Relaxed structures from a DFT study of N on O's site near the interface of amorphous Al2O3 on amorphous In3GaZn2O8

They can include metastable forms and reference structures, such as a clean host or a free molecule. Learned potentials proposed many of the starting structures, and made any amorphous part.

A periodic cell (Al104Ga20In60NO315Zn40, charge +1), relaxed in HSE06:
540
Lattice="11 11 0 -11 11 0 0 0 26.1985" pbc="T T T"
O -3.472 9.458 0.245
O 7.533 9.477 0.244
O 0.319 10.07 0.199
O 0.316 21.05 0.203
In -2.748 3.516 0.4
In -2.782 14.516 0.411
O -5.461 7.177 0.627
O 5.52 7.209 0.621
In 2.585 3.755 0.669
In 2.58 14.763 0.653
Zn -4.082 11.216 0.808
Zn 6.913 11.234 0.791
Zn -7.424 11.34 0.772
Zn 3.588 11.344 0.757
O -1.76 5.168 1.029
O -1.752 16.151 1.026
Ga -5.259 16.33 1.048
Ga -5.256 5.295 1.052
In 3.449 7.477 1.091
O 1.296 7.716 1.13
In -1.628 9.085 1.085
O -5.008 14.165 1.138
O 5.991 14.2 1.146
In 3.466 18.461 1.086
O 1.313 18.703 1.127
In -1.625 20.084 1.077
O 3.875 5.226 1.418
In 0.101 6.005 1.421
O 3.871 16.223 1.421
In 0.103 17.002 1.404
Zn 0.066 2.403 1.617
Zn 0.053 13.417 1.598
O -1.807 2.25 1.711
O -7.73 9.669 1.743
O 3.264 9.681 1.742
O -1.818 13.253 1.713
Zn -9.669 9.695 1.944
Zn 1.326 9.716 1.942
O -7.689 13.03 1.924
O 3.302 13.035 1.912
O 1.058 3.963 2.277
O 1.047 14.982 2.257
O -1.536 7.485 2.41
O 5.86 11.131 2.429
O -1.522 18.479 2.4
O -5.126 11.119 2.452
O -2.135 10.489 2.593
O 8.872 10.486 2.588
O -10.117 11.781 2.575
O 0.862 11.798 2.569
Zn -2.531 5.72 2.731
Zn -2.516 16.716 2.724
O -4.474 5.665 2.769
In -5.634 13.123 2.793
In 5.36 13.128 2.778
O -4.46 16.671 2.753
O -7.074 7.275 3.143
O 3.911 7.27 3.141
Zn 4.137 5.179 3.418
Zn 4.156 16.182 3.422
Zn -2.113 2.702 3.543
Ga -0.662 11.083 3.507
Ga 10.342 11.077 3.504
Ga -8.635 12.522 3.48
Ga 2.355 12.526 3.464
Zn -2.103 13.7 3.549
O 0.582 6.49 3.604
In -6.714 9.447 3.564
O 0.262 9.436 3.635
In 4.271 9.438 3.569
O 0.595 17.502 3.612
O 0.267 20.431 3.638
O -1.551 4.487 4.025
O -3.827 12.962 3.964
O 7.169 12.954 3.951
O -1.538 15.488 4.029
Ga -0.784 7.723 4.116
In 7.269 10.696 4.15
Ga -0.774 18.73 4.107
O -4.853 8.937 4.23
O 6.15 8.927 4.18
In -3.717 10.693 4.172
O -6.25 14.517 4.2
O 4.738 14.503 4.195
In 0.664 4.426 4.314
Zn 2.325 7.096 4.297
O 3.524 11.335 4.29
O -7.425 11.358 4.293
In 0.671 15.441 4.306
Zn 2.343 18.103 4.298
O -0.948 1.47 4.614
In -4.548 6.908 4.603
In 6.454 6.907 4.58
O -0.971 12.457 4.636
O 2.682 5.264 4.836
O 2.691 16.267 4.838
O 1.796 2.569 4.884
O 1.78 13.576 4.867
O -2.441 7.133 5.012
O -2.437 18.139 4.999
O -8.03 8.707 5.23
O 2.969 8.686 5.236
Zn 1.208 9.476 5.374
Zn 1.205 20.48 5.388
O -2.164 10.153 5.626
O 8.829 10.168 5.597
In -4.645 13.9 5.632
In 6.328 13.872 5.621
O -4.134 4.987 5.692
O -4.107 16 5.685
O -0.132 8.082 5.889
O -0.147 19.101 5.896
Zn -6.609 11.516 6.045
O -4.574 11.515 6.039
Zn 4.335 11.487 6.046
O 6.352 11.474 5.991
In -2.026 4.974 6.057
In -2.007 15.989 6.06
In 3.164 3.858 6.187
In 3.146 14.853 6.192
O 0.118 4.843 6.285
O -5.807 6.948 6.292
O 5.216 6.952 6.278
O 0.134 15.857 6.293
Zn 1.194 1.59 6.527
In -1.875 12.029 6.51
In 9.179 12.039 6.486
Zn 1.175 12.567 6.486
O -6.429 13.392 6.626
O 4.538 13.372 6.615
O -2.871 2.933 6.754
O -2.855 13.963 6.798
In -2.107 19.405 6.822
In -2.088 8.395 6.862
O 1.218 10.641 6.863
O -9.817 10.657 6.867
Zn 0.396 6.559 7.061
In 3.911 8.242 7.127
In -7.075 8.289 7.116
Zn 0.409 17.582 7.06
Zn -5.138 5.457 7.316
Zn -5.097 16.479 7.32
O -0.374 2.016 7.498
O -0.385 12.984 7.472
O -1.641 6.396 7.643
O -6.64 10.318 7.617
O 4.334 10.277 7.621
O -1.62 17.429 7.644
O 2.164 2.829 7.74
O 2.14 13.803 7.728
O 1.822 7.736 7.867
O 1.812 18.781 7.853
O 7.216 8.745 7.993
O -3.798 8.763 7.992
In -4.516 10.784 8.05
In 6.46 10.753 8
O 4.214 4.716 8.075
O 4.19 15.687 8.101
Ga 0.955 9.441 8.198
Ga 0.956 20.478 8.225
O 8.382 11.548 8.401
O -2.604 11.591 8.49
O -0.781 9.078 8.739
In 4.018 13.524 8.698
In -6.963 13.554 8.706
O -0.788 20.176 8.835
O -4.161 4.808 8.933
O 5.968 12.705 8.935
In 7.802 13.748 8.85
In -3.185 13.817 8.899
O -4.123 15.839 8.934
O -5.009 12.741 8.979
In 0.388 2.999 9.1
In 0.375 13.965 9.051
O 4.411 8.005 9.227
O -6.618 8.065 9.228
Zn -2.344 5.582 9.257
Zn -2.324 16.627 9.258
O -1.554 3.822 9.708
Zn 2.266 7.506 9.824
O 1.846 9.639 9.818
O -9.132 9.667 9.824
O -1.481 14.889 9.788
Zn 2.358 18.548 9.788
In 6.577 8.148 9.879
In -4.422 8.155 9.875
In -7.006 10.143 9.856
In 3.975 10.087 9.859
In 4.799 5.252 10.032
O -7.703 12.1 10.01
O 3.284 12.063 10.004
In 4.896 16.172 10.056
O -4.895 10.177 10.216
O 6.081 10.174 10.189
In 9.311 11.059 10.183
O -0.103 1.308 10.35
Ga -0.85 8.073 10.32
In -1.781 11.187 10.332
O 1.805 3.771 10.379
O -2.488 7.198 10.41
O -0.117 12.345 10.39
O 1.773 14.662 10.387
O -2.46 18.213 10.44
Ga -0.808 19.068 10.364
Zn 1.514 11.408 10.643
O 0.584 17.924 10.582
O 0.521 6.933 10.656
Zn -9.456 11.434 10.678
O 4.609 14.244 10.735
O -6.391 14.31 10.724
Zn 5.979 12.608 10.933
O 7.988 12.643 10.887
Zn -5.015 12.796 10.978
O -2.994 12.841 10.98
O 3.25 17.296 11.029
O 3.206 6.327 11.059
O -4.984 6.531 11.146
O 6.03 6.506 11.143
O -1.161 9.54 11.518
Ga 2.989 13.713 11.557
Ga -8.035 13.798 11.552
In 1.463 16.292 11.65
O -1.081 20.503 11.574
In 1.401 5.329 11.846
In -1.78 2.96 11.86
In -1.647 14.128 11.945
O -7.294 9.533 11.998
O 3.735 9.502 12.015
Zn -3.126 6.404 12.153
Zn -3.13 17.461 12.185
In -6.51 7.505 12.281
In 4.508 7.467 12.298
O -8.902 12.333 12.324
O 2.095 12.264 12.31
O -0.165 3.997 12.422
O -3.064 4.533 12.588
O 6.246 8.542 12.748
O -4.784 8.585 12.732
Zn -5.487 10.358 12.732
O -5.648 12.242 12.692
O 5.318 12.214 12.692
O -0.145 15.397 12.671
O -2.993 15.603 12.741
O 2.865 4.118 12.831
Zn 5.511 10.325 12.81
O 2.785 15.075 12.822
O -0.995 1.418 13.322
Ga -1.077 8.954 13.299
O -0.955 12.526 13.323
Ga -1.039 19.922 13.354
O -2.33 7.605 13.504
Ga 0.827 1.426 13.606
In 2.467 9.371 13.65
Ga 0.867 12.336 13.627
O -2.296 18.579 13.559
O 0.61 8.336 13.724
In -8.552 9.425 13.651
O 0.637 19.216 13.78
O 0.885 5.645 14.023
O 3.424 7.47 14.004
O 3.433 18.558 14.012
Al -0.054 4.198 14.149
Ga 5.863 13.041 14.216
O -5.437 14.829 14.238
O 5.646 14.889 14.199
Al -3.5 4.205 14.265
Ga -5.103 12.956 14.26
Al -3.716 15.194 14.265
Al 0.319 15.199 14.335
Zn 3.848 15.549 14.261
Zn 3.731 4.441 14.415
O -9.708 10.901 14.546
O 7.668 13.413 14.471
In -3.87 8.583 14.592
In 7.166 8.563 14.623
O 1.324 10.844 14.564
O -3.306 13.474 14.552
O 0.926 2.865 14.746
O 6.343 10.482 14.695
O -4.631 10.552 14.667
O 1.41 16.495 14.746
O 9.419 9.912 14.85
O -1.571 9.958 14.807
O 1.046 13.699 14.802
O -1.575 4.484 15.003
Al 0.721 7.061 14.958
In -1.841 12.109 15.246
In 9.115 12.088 15.213
Al 0.813 18.107 15.153
O -3.741 5.681 15.343
O -3.559 16.498 15.502
O 3.087 9.332 15.712
O -7.848 9.485 15.686
N -0.903 15.428 15.725
O -0.828 7.247 15.85
O 4.049 16.808 15.835
O 4.056 5.745 15.93
Al -2.048 5.942 15.93
Al 3.644 7.586 15.851
O 5.679 7.611 15.924
Al -7.294 7.731 15.861
O -5.362 7.705 15.927
O 5.209 12.595 15.943
O -5.778 12.569 15.972
O -0.761 18.273 16.002
O 1.912 6.862 16.212
Al -1.93 16.937 16.24
O 2.984 3.526 16.29
Al -1.241 8.964 16.291
Al -9.161 10.535 16.259
Al 1.842 10.463 16.269
Al -4.861 11.07 16.317
Al 6.118 11.086 16.314
O 2.917 14.567 16.345
Al 5.778 5.818 16.436
Al -5.245 5.867 16.376
Al 2.364 16.312 16.448
O 2.008 18.161 16.415
Al -1.24 19.988 16.366
Al 1.187 2.643 16.514
O -2.938 8.525 16.613
Al 1.218 13.572 16.597
O -0.645 2.072 16.687
Al 2.348 5.186 16.722
O 8.082 8.457 16.664
O -3.185 11.42 16.8
O 7.81 11.409 16.794
O -0.622 12.928 16.834
O 0.271 15.336 16.752
O 0.29 9.683 16.93
O 2.098 12.081 16.867
O -8.967 12.151 16.88
O 0.296 20.752 16.933
O 0.626 4.319 17.044
Al -6.503 13.86 16.988
Al 4.468 13.905 16.961
O 5.692 15.206 17.215
O -5.31 15.165 17.271
Al -1.251 3.58 17.41
O 5.485 9.821 17.373
O -5.506 9.853 17.398
Al -1.365 14.485 17.419
O -2.13 5.159 17.514
Al -4.474 8.284 17.493
Al 6.523 8.258 17.501
O 8.008 13.898 17.836
O -2.162 16.167 17.832
O -4.379 6.421 17.941
O 3.856 7.726 17.864
O -7.067 7.76 17.883
O -3.042 13.873 17.885
O -4.425 17.401 18.003
Al -3.765 4.475 18.099
O 2.588 10.218 18.212
O -8.417 10.262 18.206
Al -3.822 15.445 18.214
Al 4.086 9.382 18.342
Al 7.888 12.243 18.348
O 2.312 16.318 18.261
Al -6.916 9.418 18.354
Al -3.127 12.203 18.375
O 2.522 5.304 18.468
O -6.835 13.032 18.481
O 4.169 13.056 18.46
O 1.383 13.649 18.613
Al 0.827 9.62 18.669
Al -8.495 12.136 18.724
Al 2.524 12.116 18.693
Al 0.82 20.64 18.667
O 1.397 2.586 18.808
Al 2.629 17.967 18.801
Al 2.693 6.965 18.959
Al 1.075 4.383 19.099
O 6.43 11.625 19.148
O -0.829 3.508 19.194
O 1.306 7.997 19.158
O -4.212 8.556 19.248
O -4.578 11.609 19.183
O -0.8 14.496 19.185
Al 1.079 15.394 19.205
O 1.287 19.025 19.167
O -0.884 20.124 19.243
O 6.764 8.557 19.256
O -0.849 9.121 19.291
O -1.706 11.881 19.378
O 9.306 11.904 19.36
Al -0.14 1.869 19.548
O 0.01 5.767 19.456
O 0.808 11.257 19.488
Al -0.143 12.844 19.451
O 0.01 16.778 19.49
O -10.226 11.226 19.554
Al -3.816 6.824 19.682
Al -3.847 17.838 19.736
O -3.53 4.78 19.856
Al -0.359 7.455 19.91
O -3.603 15.76 19.95
Al -1.636 16.078 19.878
Al -0.385 18.475 19.912
Al -1.599 5.064 19.956
O -2.103 6.836 20.02
Al -5.97 12.565 19.997
Al 5.045 12.583 19.963
O -2.13 17.851 20.029
O -6.515 9.392 20.137
O 4.491 9.395 20.138
Al -4.669 10.004 20.302
Al 6.334 10.027 20.291
Al -1.568 10.358 20.273
Al 9.447 10.375 20.254
O -7.703 11.905 20.42
O 3.307 11.921 20.393
O 3.383 17.754 20.422
O 3.394 6.807 20.564
O -5.111 6.417 20.849
O 1.806 4.334 20.914
O 5.881 6.436 20.925
O 1.861 15.284 20.869
O -5.151 13.852 21.004
O 5.882 13.876 20.961
O -3.074 10.22 21.074
O 7.935 10.242 21.053
Al -6.242 7.78 21.221
O 0.464 12.942 21.183
O 0.418 1.916 21.28
Al 4.779 7.813 21.312
Al 6.1 15.674 21.317
Al 0.937 11.232 21.441
O -5.484 11.386 21.394
O 5.53 11.417 21.372
Al -4.921 15.665 21.363
O 2.039 9.851 21.521
Al -7.243 10.51 21.481
Al 3.754 10.522 21.469
Al -10.068 11.202 21.46
O -1.198 4.661 21.633
O 0.11 7.459 21.626
O -8.95 9.831 21.556
O -1.24 15.679 21.588
Al 2.916 16.534 21.593
O 0.067 18.486 21.627
Al 2.901 5.526 21.663
O 10.383 10.423 21.723
O -0.611 10.457 21.719
O -4.902 8.807 21.939
O 6.115 8.851 21.963
Al 1.34 3.114 22.097
Al 1.343 14.108 22.088
O 4.309 4.597 22.245
O 4.327 15.624 22.197
Al -4.533 12.688 22.326
Al 6.472 12.724 22.301
Al 1.655 8.187 22.386
Al 1.638 19.16 22.372
Al 0.069 5.779 22.523
O -7.433 8.19 22.546
Al 0.016 16.786 22.478
O 3.572 8.305 22.59
Al 7.513 9.617 22.646
Al -3.519 9.582 22.653
O -2.876 13.31 22.694
O 8.133 13.324 22.692
O 1.802 17.293 22.724
O -3.858 4.881 22.827
O 1.837 6.336 22.81
O -3.878 15.866 22.867
Al -2.213 4.13 22.985
O -8.281 13.418 23.025
O 2.737 13.474 23.02
Al -2.224 15.135 22.965
O 0.603 4.067 23.337
O -7.074 10.896 23.295
O 3.942 10.955 23.273
O 0.551 15.053 23.294
O -2.079 8.914 23.445
Al -0.616 10.012 23.405
O -10.026 11.414 23.429
O 0.997 11.488 23.388
Al -0.591 21.009 23.419
O 8.928 8.926 23.458
O -4.041 11.08 23.549
O 6.984 11.119 23.549
Al -6.898 14.399 23.535
Al 4.119 14.459 23.521
O -5.462 13.379 23.708
O 5.552 13.427 23.684
O -1.26 16.904 23.739
O -1.238 5.906 23.755
O 0.696 8.853 23.85
Al -8.396 11.852 23.879
Al 2.623 11.906 23.868
O 0.695 19.806 23.852
O -6.06 6.4 24.139
O 4.951 6.468 24.106
Al -4.496 5.764 24.244
Al -6.912 7.878 24.189
Al 4.084 7.933 24.217
Al -5.638 10.786 24.339
Al 5.369 10.829 24.327
Al 8.517 12.53 24.254
Al -2.457 12.562 24.264
Al -4.504 16.788 24.258
Al -1.812 7.399 24.402
Al -1.812 18.402 24.401
O -1.196 11.336 24.536
O -1.683 3.371 24.601
O 9.792 11.329 24.553
O -1.699 14.372 24.596
O -3.504 7.13 24.823
O -5.669 9.077 24.789
O 5.327 9.13 24.809
O -3.505 18.152 24.832
Al 0.043 14.83 24.948
Al 0.056 3.824 24.971
O 2.758 8.068 25.346
Al 0.502 11.596 25.333
O -7.019 14.373 25.318
O 3.989 14.408 25.305
O 2.768 19.036 25.331
Al 0.489 0.586 25.355
O 2.316 11.612 25.534
O -4.415 4.624 25.594
Al 0.959 8.426 25.614
O -8.692 11.599 25.552
O -3.567 12.784 25.642
O 7.434 12.799 25.645
Al -5.354 13.541 25.605
Al 5.664 13.599 25.59
O -4.424 15.672 25.626
Al 0.968 19.399 25.611
O -0.797 7.795 25.777
Al -4.508 8.212 25.814
Al 6.489 8.24 25.813
O -5.843 11.729 25.834
O 5.157 11.779 25.815
O 0.41 13.31 25.836
O -0.792 18.772 25.782
O 0.414 2.302 25.853
O 1.004 4.913 25.985
O 1.004 15.918 25.952
